Computed values

compound; case; functional; remark; result
bare NiAl(110); "surface Ni atom (bonded to H, 6 Al and 4 Ni; 0.1 Å below the adsorbate-free surface's top heavy atom) beside reacted GeH4 (split into GeH3 (on Ni) and H (on Ni)), coverage 1.08 per nm²"; RPBE ΔSCF on r2SCAN+rVV10 geometries; "its lab check passed, but had no case like this; other products may be lower"; "BE(Ni 2p3/2) relative to the Fermi edge with single-line experimental calibration 852.72 eV; binding energy offset of the nickel 2p3/2 photoemission peak from the substrate's own peak -0.15 eV"
bare NiSi (010) substrate (Pnma axes, b < a, c); "surface Ni atom (bonded to 4 Si, and to C and Zn of the adsorbate; 0.2 Å above the adsorbate-free surface's top heavy atom) beside reacted ZnMe2 (split into CH3Zn (on Ni and Si) and CH3 (on Si)), coverage 0.89 × 10¹⁴ cm⁻²"; PBEsol ΔSCF on r2SCAN+rVV10 geometries; "its lab check passed, but had no case like this; the thin slab distorts; the surface is metastable, as it has a lower form; its calibration, in a metal, may not carry over; other products may be lower"; BE(Ni 2p3/2) relative to the Fermi edge with single-line experimental calibration 852.92 eV